DFT results

Compound  Case  Method  Remark  Electric quadrupole coupling constant C_Q of the O-17 nucleus [MHz]
am-InGaZnO4  O atom (bonded to 3 In and 1 Ga; 3.62 Å from the defect) at an O vacancy holding one H (charge +1; as H on metal; the missing O was bonded to 1 In, 1 Ga and 2 Zn; nearest metals Ga at 2.0 Å, Zn at 2.2 Å, Zn at 2.4 Å, In at 3.0 Å and Ga at 3.1 Å)  HSE06 on r²SCAN geometries  such values missed their lab check; a learned potential made the glass  -2.56